Simulation summary

(1 1 0) Pt3Au surface in P4/mmm, d_slab = 3.9 Å; DFT-r2SCAN; density of states within about 0.2 eV of the Fermi energy: 1.740 states/eV per atom
TiSi4C5 in Imm2, B incorporated on the C sublattice (B_C) (next to 4 Si), on 1 of 25 sublattice sites; DFT-PBEsol; substitution energy E_sub: 2.08 eV
TaWO4 in Cm, neutral W-on-Ta antisite, 36-atom cell; DFT-r2SCAN; density of states within about 0.4 eV of the Fermi energy: 0.255 states/eV per atom
(0 1 0) SrMg2O3 surface in Immm, d_slab = 8.3 Å; MVS; electron affinity (EA): 1.05 eV
Sc3AsS2 in P-3m1; DFT-PBEsol; softest optical mode frequency at q = 0 (negative if unstable): 137.2 1/cm
RbSO4F in P-1, N substituting for O (site 4 of 4), 1 in 16; PBE0 (remark: doubtful); calculated largest eigenvalue gap in the neighborhood of the Fermi level: 4.796 eV
Sc2Zn2Sn in C2/m; DFT-PBEsol; density of states within about 0.4 eV of the Fermi energy: 0.722 states/eV per atom
LiMgCl2Br in P21/m; DFT-PBEsol; Voigt–Reuss–Hill shear modulus: 11.25 GPa; E_VRH: 28.42 GPa; polycrystalline Poisson's ratio ν (Hill average): 0.263; longitudinal wave velocity of the polycrystalline aggregate: 3.568 km/s; polycrystalline shear wave velocity: 2.024 km/s
Mo5RuIrAl in Pmm2, neutral Mo-on-Ru antisite defect (Mo_Ru), supercell size: 32 atoms; SCAN+rVV10; density of states within about 0.4 eV of the Fermi energy: 0.617 states/eV per atom
FeCo2SiGe in Pmma; OFR2 (remark: doubtful: it includes the strain energy of another functional's geometry); E_form: -0.26 eV per atom
Hf2ZrTaS8 in P2/m; HSE06+D3(BJ); density of states within about 0.4 eV of the Fermi energy: 0.206 states/eV per atom
ZrAuZn2, slab model of the (110) surface, with a thickness of about 9 Å; DFT-r2SCAN; work function Φ: 4.25 eV
(1 0 1) Nb4GaGe surface in P4/mcc, d_slab = 8.0 Å; vdW-DF2; calculated E_gap: 0.00 eV
Zr3Cu4Si4 in C2/m, W incorporated on the Zr sublattice (W_Zr) (12-fold site), on 1 of 9 sublattice sites; r2SCAN+SOC; substitution energy E_sub: 2.89 eV
(1 1 0) TiRuRhAl surface in F-43m, d_slab = 6.4 Å; PET-OMAD-S (machine-learned potential); surface energy γ: 2.47 J m⁻²
Ba2Pd4AuGe3 in P-4m2, neutral Ge vacancy defect (Vac_Ge) (4-fold site), supercell size: 30 atoms; DFT-HSE06; density of states within about 0.4 eV of the Fermi energy: 0.367 states/eV per atom
EuHg3, slab model of the (0001) surface, ~8 Å thick, outermost Eu replaced by La; DFT-PBEsol; work function Φ: 3.76 eV
ScCuSe2 in P-3m1; MACE-MPA-0 (machine-learned potential); volume per atom: 19.7 A^3/atom
In3AlAs2Sb2 in Fmm2, neutral As-on-Al antisite defect (As_Al), supercell size: 32 atoms; DFT-PBEsol; calculated highest occupied to lowest unoccupied eigenvalue gap: 0.000 eV
BaSiTe3 in P-1; DFT-PBEsol; lattice parameter a: 5.678 Å; length of lattice vector b: 7.778 Å; lattice parameter c: 8.022 Å; D_calc: 5.227 g/cc; mean NN distance: 2.695 Å; mean Si–neighbor distance (4 nearest neighbors): 2.520 Å
magnesium plumbide in Fm-3m, Au incorporated on the Mg sublattice (Au_Mg), on 1 of 16 sublattice sites; TPSS; density of states within about 0.4 eV of the Fermi energy: 0.203 states/eV per atom
Zr6Sn2O in P4/mnc, neutral Sn vacancy defect (Vac_Sn), supercell size: 36 atoms; DFT-HSE06; density of states within about 0.4 eV of the Fermi energy: 0.585 states/eV per atom
Zr2Pt3Si4 in Cmce; mBEEF (remark: doubtful: it includes the strain energy of another functional's geometry); E_form: -0.92 eV per atom
HfTi3As2P2 in P3m1, C incorporated on the P sublattice (C_P) (next to 6 Ti), on 1 of 8 sublattice sites; DFT-r2SCAN; lattice parameter a: 3.571 Å; lattice parameter c: 11.98 Å; average distance from the dopant site to its 6 nearest neighbors: 2.218 Å; volumetric strain based on volume per atom: -1.942 %